GGA-PBE run on HfTaC₂ (R3̄m) finished: electronic DOS in a window of about ±0.2 eV centered on the Fermi energy = 0.283 states/eV per atom, mean Fermi speed = 7.390 10⁵ m/s, direction-averaged ωp = 6.213 eV, bare in-plane plasma frequency ωp,ab = 6.104 eV, intraband plasma energy for polarisation parallel to the c axis = 6.427 eV, ρ0λ averaged over transport directions = 10.21 10⁻¹⁶ Ω m²
GGA-PBEsol run on Al₂Cu (I4/mmm), at 9 GPa finished: electronic DOS in a window of about ±0.2 eV centered on the Fermi energy = 0.360 states/eV per atom
GGA-PBE run on Ba₃N (P6₃/mcm), +0.5% uniaxial strain along [0001] finished: electronic DOS in a window of about ±0.2 eV centered on the Fermi energy = 0.777 states/eV per atom, energy difference ΔE with respect to the unstrained lattice = 0.139 meV per atom, stress along the uniaxial loading direction (positive for tension) = 0.247 GPa
GGA-PBE run on Zn₂Ge₂C₃ (R3m) finished: electronic DOS in a window of about ±0.2 eV centered on the Fermi energy = 0.161 states/eV per atom
SCAN run on LaBiRu2O6 (R32), at 7.5 GPa finished: electronic DOS in a window of about ±0.2 eV centered on the Fermi energy = 0.406 states/eV per atom, spin polarization around the Fermi energy = -99.32 %, maximum atom-resolved spin moment = 0.753 Bohr magnetons
WC run on AuInO₂ (R3̄m), on the lattice of AgInO2 finished: electronic DOS in a window of about ±0.2 eV centered on the Fermi energy = 0.191 states/eV per atom, mean Fermi speed = 2.080 10⁵ m/s
GGA-PBEsol run on FeNi2 (I4/mmm), +2.4% biaxial strain in the (001) plane, other dimensions held finished: electronic DOS in a window of about ±0.2 eV centered on the Fermi energy = 0.814 states/eV per atom, mean Fermi speed = 3.696 10⁵ m/s, spin polarization around the Fermi energy = -56.66 %, maximum atom-resolved spin moment = 2.642 Bohr magnetons, energy difference ΔE with respect to the unstrained lattice = 16.40 meV per atom, average in-plane stress (tensile positive) = 9.884 GPa
DFT-LDA run on WMo₃ (Cmmm) finished: electronic DOS in a window of about ±0.2 eV centered on the Fermi energy = 0.608 states/eV per atom, mean Fermi speed = 7.279 10⁵ m/s